r2SCAN+rVV10 predicts that a 2D form of monoclinic SnMoSe₄ [Cm, monoclinic] (1 layer thick) has a mean nearest-neighbour distance of 2.580 Å, an out-of-plane distance between the outermost atoms of 3.319 Å, a cell parameter a of 3.447 Å and a lattice constant b of 6.530 Å. r²SCAN predicts that monoclinic AgInSn [P2/m, monoclinic] has a volume of 23.2 Å³ per atom. PET-MAD-S 1.6 (machine-learned potential) predicts that a neutral Ru vacancy in Zr2RuGa3 [P63/mmc] (36-atom cell, from the pure elements) has a defect formation energy of 2.40 eV. r²SCAN predicts that a neutral Sb vacancy (site 1 of 3) in In4AsSb3 [P3m1] (32-atom cell) has a density of states within about 0.4 eV of the Fermi energy of 0.116 states/eV per atom. PET-OMat-S (machine-learned potential) predicts that tetragonal Nb₃IrPt₂ [P4/mmm, tetragonal] has an E_form of -0.60 eV/atom. r2SCAN+rVV10 predicts that a neutral vanadium monovacancy in cubic VRhSb [F4̄3m, cubic] (24 atoms per supercell, pure elements as reference) (remark: doubtful) has a defect formation energy of 0.47 eV. SevenNet-l3i5 (machine-learned potential) predicts that a neutral native scandium interstitial in orthorhombic ScGe [Pnma, orthorhombic] (32-atom supercell, Sc-rich conditions) has a defect formation energy of 3.29 eV. r²SCAN predicts that PdTl2Br6 [Fm-3m] has an E_form of -0.79 eV/atom. DFT-LDA gives a neutral aluminum-on-yttrium antisite in orthorhombic YCu₃Al₂ [Cmcm, orthorhombic] (24 atoms per supercell, pure elements as reference) (remark: doubtful: it includes the strain energy of another functional's geometry) a defect formation energy of 2.22 eV. optPBE-vdW predicts that a (100)-oriented surface of tetragonal ordered ZnSn₀.₅Si₀.₅As₂ [I4̄2m, tetragonal] (14.2 Å thick film) has a calculated lowest direct bandgap of 0.233 eV. HSEsol predicts that Sr4Pd4Au4As4Bi3Sb [I4mm] has a density of states within about 0.4 eV of the Fermi energy of 0.335 states/eV per atom and a formation energy referenced to the P4/nmm phases of SrPdAuAsSb and SrPdAuAsBi of -2.944 meV atom⁻¹. HSE gives a neutral scandium-on-yttrium antisite in orthorhombic LaYSc₂O₆ [Pmn2₁, orthorhombic] (40 atoms per supercell, pure elements as reference) a defect formation energy of 0.75 eV. rSCAN predicts that tetragonal Ag₂AuVSe₄ [P4̄2m, tetragonal] has an E_form of -0.35 eV/atom. r²SCAN gives monoclinic ordered Co₂Si₀.₂₅Ge₀.₇₅ [Pm, monoclinic] a density of states within about 0.4 eV of the Fermi energy of 0.742 states/eV per atom, an electron spin polarization in an energy window around E_F of -41.99 % and a largest atomic spin magnetic moment of 1.190 μB. MS0 gives a 2D form of trigonal Ge₂Bi₂Se₅ [P3̄m1, trigonal] (2L) an electron affinity of 4.74 eV. HSE gives a sulfur substitutional on oxygen in tetragonal Ba₂Y₂Ge₂O [I4/mmm, tetragonal] (substituted fraction x = 1/5) a calculated energy gap between occupied and unoccupied states of 0.000 eV.